Simulation summary

Task: estimate the PBE result for cubic SrCaOsH6 in F-43m, #216.
Answer: mixing energy relative to Sr2OsH6 and Ca2OsH6 in the Fm-3m structure 11.16 meV/atom